Simulation summary

- PdPtSbBi (space group P3m1), neutral Pt-on-Bi antisite defect (Pt_{Bi}), 36-atom cell: DFT-r2SCAN (remark: doubtful: the average over energy may be far from the value at the Fermi level itself, and can even change the other way) density of states within about 0.4 eV of the Fermi level 0.530 states/eV per atom
- GeSi5N8 (space group Pm), neutral N vacancy (site 8 of 8), 28-atom cell: DFT-PBEsol (remark: doubtful) net spin moment of the cell 0.458 μB, largest spin moment on one atom 0.039 μB
- ordered Sn0.25Si0.75(100) slab (space group Pmma), 6.0 Å film, hydrogen-capped: DFT (LDA) ionization potential 4.62 eV
- Pb2SeTe (space group R-3m), I substituting for Se, 1 in 7: DFT-PBEsol lattice constant a 4.473 Å, lattice constant c 21.89 Å, mean distance from the doped site to its 6 nearest neighbours 3.346 Å, change in volume per atom 1.922 %